Task: estimate the rev-vdW-DF2 result for (CH3)2NNH2 on the N/Ti-terminated (100) surface of TiN (remark: this method missed its lab check).
Answer: adsorption energy ΔE_ads (exothermic negative) -1.15 eV and formation energy taking CH4(g), NH3(g) and H2(g) as reference states 2.24 eV

Task: estimate the rev-vdW-DF2 result for CF(ads) on clean Co(0001) (non-dissociative adsorption, θ = 1.19 nm⁻²) (remark: the same calculation in r2SCAN+rVV10 missed its lab check).
Answer: adsorbate binding energy Eb (more negative = stronger binding) -4.79 eV

Q: What does scalar-relativistic r2SCAN give for a homonuclear pair of neutral vanadium atoms in isolation (lowest-energy electronic state found)?
A: The E(HOMO) at a distance of 0.2 Å is -4.64 eV, the E(HOMO) at a distance of 0.25 Å is -3.15 eV, the E(HOMO) at a distance of 0.3 Å is -4.36 eV, the E(HOMO) at a distance of 0.35 Å is -4.19 eV, the E(HOMO) at a distance of 0.4 Å is -3.93 eV and the E(HOMO) at a distance of 0.45 Å is -3.84 eV.

Task: estimate the r2SCAN with half a core hole result for an O atom (neighbours Ga at 1.82 Å (which has 5 O), Ga at 1.91 Å (5 O), Ga at 2.20 Å (6 O)) in amorphous Ga2O3 (defect-free, quenched sample 4, rearranged to a lower form, 1 eV broadening, energy scale calibrated to ZnO's measured peak) (remark: such values missed their lab check; a learned potential made the glass).
Answer: onset energy of the oxygen K-edge NEXAFS spectrum at the 0.25 Mb level 532.39 eV, centroid energy of the O K-edge absorption spectrum between 528 and 548 eV 538.82 eV, energy position of peak 1 of 2 in the O K-edge X-ray absorption near-edge structure 534.2 eV and O K-edge photoabsorption peak location (no. 2 of 2) 540.4 eV

Q: What does hybrid DFT (HSE06) give for (Y_MoV_S) pair in suspended monolayer 2H-MoS2 (remark: such sites, shapes and spins missed their lab check)?
A: The Y–S bond length to the nearest neighbor (q = +1) is 2.56 Å, the Bader partial charge on the Y atom, cell charge +1 is 1.81 e, the Y–S bond length to the nearest neighbor (q = 0) is 2.59 Å, the Bader partial charge on the Y atom, cell charge 0 is 1.78 e, the Y–S bond length to the nearest neighbor (q = -1) is 2.58 Å and the Bader partial charge on the Y atom, cell charge -1 is 1.77 e.

Q: What does r2SCAN+rVV10 with PBEsol's Born charges and ε∞ give for (Y, F) co-substituted perovskite SrHfO3 (1 Y on Hf sites and 1 F on O sites per 8 formula units) (stress-free P1 cell, most stable ordering found, pseudocubic frame with a ≤ b ≤ c, single-domain state at 0 K, strain held fixed) (remark: not checked against measurements)?
A: The a-axis relative permittivity between −1 and +1 MV/cm is 29.0, the induced polarization along the a axis at 1 MV/cm for the stiffer field polarity is 2.48 μC/cm², the energy-storage density W at E = 1 MV/cm (E ∥ a, stiffer sense) is 1.24 J/cm³, the electric-field-induced polarisation at 1 MV/cm along the softer of the ±a directions is 2.49 μC/cm² and the Wst (1 MV/cm, E ∥ a, softer sense) is 1.24 J/cm³.

Q: What does r2SCAN-D4//ωB97X-D3(BJ) give for the gas-phase reaction SiCl3(CH2CH2CH3) + SiF(OH)(OSiH3)2 → SiCl2(CH2CH2CH3)(OSiF(OSiH3)2) + HCl (second reactant: a molecular model of a silanol beside a fluoride; surface modeled: silica) (remark: not checked against measurements)?
A: The H(products) − H(reactants) at 298 K is -38.7 kJ mol⁻¹.

Task: estimate the RPBE//rev-vdW-DF2 result for the step from cyclo[C(CC)CCH(O)CHCHCH]* and O* (initial state) to cyclo[C(CC)CCH(O)CCHCH]* and OH* (final state) on the Mo(111) facet.
Answer: energy barrier measured from the isolated adsorbed reactants 1.71 eV

Task: estimate the LAK on r2SCAN geometries result for an In atom (bonded to 6 O at 2.04 to 2.30 Å) in In-Ga-Zn oxide (amorphous, 4:2:3 metal atomic ratio) (quenched structure 6, no defects) (remark: such values missed their lab check, which had only other elements; a learned potential made the glass; the sign means little, as η is near 1).
Answer: ¹¹⁵In nuclear quadrupole coupling constant (C_Q) 235 MHz

Task: estimate the PBE0-D3(BJ)//ωB97X-D3(BJ) result for the gas-phase dissociation InH3(PMe3) → InH3 + PMe3 (remark: not checked against measurements).
Answer: bond cleavage energy at 0 K 0.94 eV

Task: estimate the r2SCAN+rVV10 result for the 180° domain wall on (010) in polar orthorhombic (Pca21) ZrO2 (with the tetragonal pattern reversed and the polar layers shifted by half a cell, at +2% biaxial strain across the polar axis) (remark: not checked against measurements).
Answer: theoretical VBM–CBM gap (of a single domain, on the supercell's k-mesh) 4.39 eV, theoretical VBM–CBM gap (with the walls, on the supercell's k-mesh) 4.17 eV, upward shift of the valence band top from its single-domain position 0.05 eV and CBM relative to the single-domain CBM -0.17 eV

Task: estimate the optB88-vdW//rev-vdW-DF2 result for CH3NC(CH3)O(a) → CH3C(O)NCH2(a) + H(a) on the Ru(10-15) facet (remark: not checked against measurements).
Answer: reaction energy E_rxn, non-interacting separate adsorbates 0.04 eV

Task: estimate the HSE06 on r2SCAN geometries result for a Zn atom (with a share of the trapped electrons; neighbours O at 1.94, 2.00 and 2.36 Å; nearest metal Ga at 2.42 Å; 1.54 Å from the defect) at an O vacancy (charge 0; the missing O was bonded to 1 Ga and 3 Zn; nearest metals Ga at 1.5 Å, Zn at 1.5 Å, Zn at 2.6 Å, Zn at 2.7 Å and Ga at 3.6 Å) in amorphous InGaZnO4 (remark: such values missed their lab check; a learned potential made the glass).
Answer: ⁶⁷Zn NMR quadrupolar coupling parameter C_Q 27.4 MHz and EFG tensor asymmetry 0.48

Task: estimate the LC-ωPBE-D3(BJ)/SMD//B3LYP-D4 with no outer waters result for the aqueous conversion of [Y(C6H4O2)(H2O)7]⁺ (capped square antiprismatic, singlet, ligand bound by 2 phenolic O) to [Y(C6H4O2)(H2O)6]⁺ (dodecahedral, singlet, ligand bound by 2 phenolic O) (balanced by liquid water; ligand, in any protonation state: catecholate) (remark: not checked against measurements).
Answer: standard free energy change ΔG° at 25 °C -24.8 kJ mol⁻¹

Q: What does r2SCAN-D4/SMD//B3LYP-D4 with 12 explicit outer waters give for the equilibrium [NbF5(H2O)2](aq) + F⁻(aq) ⇌ [NbF6(H2O)]⁻(aq) + H2O (remark: the same calculation in ωB97M-V/SMD missed its lab check; the method's mean absolute error on like measurements is 1.9 log units)?
A: The log stability constant (log₁₀ K) at 25 °C is 4.0.

Task: estimate the rev-vdW-DF2 result for the band of the symmetric Si-Cl stretch of Cl bonded to Si (one mode per cell) at the reacting site after the step SiH2Cl2(g) → SiHCl2* + H* (at the two atoms of one dimer (bare Si and bare Ge)) on clean Si(001)-(2×1) surface (cell covering 2.4 square nanometres) (remark: not checked against measurements; the product may have lower forms).
Answer: surface-normal component of the infrared intensity per cell 36 km/mol

Task: estimate the DFT (r2SCAN) result for the point defect Zn_Si in sinoite (Si2N2O) (total magnetic moment 3 μB for q = +1 and 2 μB for q = 0, metastable configuration at q = 0) (remark: the spin is unsure; such energies were too low in their lab check).
Answer: vertical optical emission energy, conduction band to defect, charge +1 before capture 5.05 eV and vertical absorption energy for exciting a valence band electron to the defect at charge +1 0.58 eV

Task: estimate the r2SCAN-D4/SMD//B3LYP-D4 with no outer waters result for the aqueous conversion of [In(C7H6N2)(OH)(H2O)4]²⁺ (octahedral, singlet, ligand bound by 1 ring N, protonated at ring N) to [In(C7H6N2)(OH)(H2O)5]²⁺ (pentagonal bipyramidal, singlet, ligand bound by 1 ring N, protonated at ring N) (balanced by liquid water; ligand, in any protonation state: benzimidazole) (remark: not checked against measurements).
Answer: standard free energy change ΔG° at 25 °C 14.5 kJ mol⁻¹

Task: estimate the hybrid DFT (HSE06) result for the point defect Mg_Si in α-quartz SiO2 (overall spin moment 1 μB when the defect charge is +1, 0 μB when it is 0) (remark: it has rearranged away from the named sites; the same atoms are lower as another defect; such values missed their lab check).
Answer: PL band width W(0 K) for electron capture by the +1 state 0.67 eV

Q: What does RPBE give for S substituting for Al at the Σ5 (310)[001] symmetric tilt grain boundary in RhAl with the CsCl structure (1 solute atom per 0.84 nm²) (remark: not checked against measurements)?
A: The effect of solute on work of separation, per solute atom, Rice-Wang (positive = cohesion-enhancing, negative = embrittling), ground-state solute site on either fracture surface is -1.96 eV.

Q: What does r2SCAN-D4//ωB97X-D3(BJ) give for the gas-phase dissociation Hf(MeCp)Me(OMe) → Hf(MeCp)Me + OCH3 (remark: not checked against measurements)?
A: The bond cleavage energy at 0 K is 5.22 eV.

Q: What does r2SCAN-D4/SMD//B3LYP-D4 give for H3PO4-assisted hydrolysis of the Si–O bond in the silicon oxynitride cluster model SiF3-OSi(NH2)3 in aqueous solution (plus 3 explicit H2O, etchant conc. 1 M, proceeding associatively) (remark: this method missed its lab check)?
A: The free energy of activation ΔG_act (25 °C, max. rise from reactants or any prior minimum) is 31.8 kJ mol⁻¹ and the lg(k/s⁻¹) per bond from Eyring theory at 25 °C and c(etchant) = 1 mol/L is 7.2.

Task: estimate the r2SCAN with HSE06 band edges result for the point defect P_O in anatase (TiO2) (Δμi = 0 for all elements, relative to the elemental phases) (remark: an unsure finite-size correction; not checked against measurements).
Answer: defect formation energy with EF halfway between the VBM and CBM -3.61 eV and ground-state defect charge for EF − EV = Eg/2 7 e

Q: What does r2SCAN-D4//ωB97X-D3(BJ) give for gaseous RuMe2 (name: dimethylruthenium) (remark: not checked against measurements; an electronic state is unsure)?
A: The vertical IE is 7.32 eV.

Q: What does r2SCAN+rVV10 give for the reaction F(g) → F(surface) on F-adsorbed Al(110) (θ = 26.7 F/nm², initially adsorbate-free surface) (simulation cell with a 0.90 nm² cross-section parallel to the surface) (remark: this method missed its lab check; a rebuilt layer, which a real surface needn't reach)?
A: The mean differential reaction energy over the range from zero to this coverage is -5.83 eV.

Task: estimate the HSE06-D3(BJ)//r2SCAN+rVV10 result for the reaction Si2H6(g) → SiH3* + SiH3* (dissociative adsorption) at the two atoms of one dimer (bare Si and bare Si) on H-passivated Si0.5Ge0.5(001)-2×1, except at the reaction site, pseudomorphic to Si with −2.0% in-plane strain (cell cross-section 2.36 nm² parallel to the surface) (remark: r2SCAN+rVV10 missed its lab check on barriers; a lower path may exist; one random arrangement of the alloy).
Answer: activation barrier from the adsorbed state 0.63 eV, saddle-point energy relative to the separated reactants -0.01 eV, energy barrier of the reverse step 2.83 eV and overall activation energy, largest rise from any state to a later one 0.63 eV

Q: What does r2SCAN with spin–orbit coupling + Boltzmann transport give for NiCuSb2 (#164) (remark: the same calculation in r2SCAN missed its lab check)?
A: The electrical resistivity due to phonon scattering at 295 K, current along a is 8.03 μΩ cm, the ρc(295 K), phonon-limited is 13.9 μΩ cm and the phonon-limited electrical resistivity at 295 K, averaged over directions is 9.35 μΩ cm.

Task: estimate the r2SCAN+rVV10//rev-vdW-DF2 result for SiH2F2(a) → SiHF2(a) + H(a) on the Rh(111) facet (remark: the same calculation in rev-vdW-DF2 missed its lab check; it probably has a faster way to split; no saddle was found on the path; the slab's lower magnetic state isn't used; a reactant or product has no intact minimum).
Answer: energy of the highest point on the proposed path relative to the gas-phase reactant -0.25 eV

Q: What does r2SCAN-D4/SMD//B3LYP-D4 give for the aqueous reaction HF + W(O)2(OH)(OW(O)2(OH)) → W(O)2F(OH) + W(O)2(OH)2 (undissociated molecules at 1 mol/L in pure water, no explicit solvent) (remark: checked against only a few measurements; the continuum hydrates HF too weakly)?
A: The reaction free energy at 25 °C is -14.9 kJ mol⁻¹.

Q: What does r2SCAN+rVV10 give for the (100)-oriented 180° domain wall in tetragonal Pb0.833Sr0.167TiO3 (one randomly generated configuration with 180 sites)?
A: The single-domain lattice constant a is 3.889 Å and the monodomain lattice parameter c is 4.104 Å.

Q: What does r2SCAN+rVV10 give for the reaction Ru(EtCp)2 → C14H17Ru* + H* (by C-H scission; Ru(EtCp)2 = bis(ethylcyclopentadienyl)ruthenium) at a full inhibitor layer of butanethiol (bound by BuSH → C4H9* + S* + ½ H2; 2.7 per nm²) on clean (110) surface of tungsten (cell footprint 1.48 nm²) (remark: an unconfirmed saddle; the inhibitors move aside, over an unknown barrier)?
A: The transition-state Bader charge of the reacting C atom is -0.32 e and the transition-state Bader charge of the reacting H atom is -0.11 e.

Q: What does DFT (r2SCAN) give for the point defect Cl_P in 3C-GaP (q = +2)?
A: The Cl–Ga distance to the 4 nearest Ga neighbors is 2.68 Å and the Cl–Ga stretching force constant for the 4 nearest Ga neighbors is -0.3 eV/Å².